Calculated properties

Formula, Symmetry, Method, Remark, net spin moment [μB/atom]
Ca3AuN, Pm-3m, r2SCAN+rVV10, -, 0.00
monoclinic Nd2O9Ti3, Cm, DFT-r2SCAN, 4f moments left out, 0.00
orthorhombic K4MgN4W, I222, DFT-r2SCAN, -, 0.00
CsRbBa2Hf2Ta2O12, Amm2, DFT-r2SCAN, -, 0.00
orthorhombic GaInO3, Pna21, DFT-r2SCAN, -, 0.00
MnSn3O8, P2/c, r2SCAN+rVV10, -, 0.00
rhombohedral Mo2RuTi2, R-3m, DFT-r2SCAN, -, 0.00
CsCrTe, P4/nmm, r2SCAN+rVV10, -, 0.00
cubic AsBO3, P213, DFT-r2SCAN, -, 0.00
cubic La3LiSnTe3, Pm-3m, r2SCAN+rVV10, -, 0.00
monoclinic GaLaO6SrZr, P21, HSEsol, -, 0.00
Hf6OsTe2, P-62m, DFT-PBEsol, -, 0.00
monoclinic AsB5BeLi, P21/c, r2SCAN+rVV10, -, 0.00
trigonal As8Sb3Si8, P-3, r2SCAN+D4, -, 0.00
rhombohedral Bi3In10Ni12Sn, R3m, DFT-r2SCAN, the magnetic order is undecided, 0.00
TiGe2F8, C2/m, r2SCAN+U+rVV10, -, 0.00
hexagonal CuTe, P63mc, r2SCAN+rVV10, -, 0.00
hexagonal InLuSe2, P63/mmc, r2SCAN+rVV10, -, 0.00
AlTiAsO6, P312, DFT-HSE06, -, 0.00
cubic BeCo2Fe, Fm-3m, DFT-r2SCAN, -, 1.27
orthorhombic Ir3O8Ru, Immm, DFT-r2SCAN, -, 0.04
rhombohedral C4CaNb3, R-3m, DFT-r2SCAN, -, 0.00
orthorhombic CN2Re7, Amm2, DFT-r2SCAN, -, 0.00
RhPtP4, P21/c, DFT-r2SCAN, -, 0.00